Calculated properties

orthorhombic Ba3 Bi1 N4 (Immm, orthorhombic) was studied in DFT (r2SCAN), where its D_calc equals 5.54 g/cm^3, its E_compound − E_competing phases equals 123 meV per atom, its cohesive energy per atom equals 4.10 eV atom⁻¹ and its Fermi-level density of states equals 0.53 per eV per atom. Within DFT (r2SCAN), orthorhombic Mn1 Ni1 Sn1 (Cmcm, orthorhombic) is found to have a D_calc of 8.38 g/cm^3, an E_compound − E_competing phases of 23 meV per atom, a cohesive energy per atom of 3.89 eV atom⁻¹ and a Fermi-level density of states of 0.27 per eV per atom. monoclinic ordered Bi2Se2.5S0.5 (C2/m, monoclinic) was studied in r2SCAN+rVV10, where its calculated bandgap equals 0.30 eV. the orthorhombic Hf3 O1 Rh1 (010) surface (Cmcm, orthorhombic) was studied in DFT-PBEsol, where its vacuum work function equals 3.73 eV. orthorhombic Be1 N4 O1 P2 Zn1 (Cmc21, orthorhombic) was studied in DFT (r2SCAN), where its bulk modulus equals 159 GPa. Within DFT (r2SCAN), hexagonal Sc3 Ti1 Zr5 (P-62m, hexagonal) is found to have a V/N of 22.5 A^3/atom. Ba3Pt (Pnma) was studied in DFT (r2SCAN), where its E_form equals -0.49 eV atom⁻¹. Within DFT (r2SCAN), Na4WO5 (P-1) is found to have a bulk modulus of 55 GPa.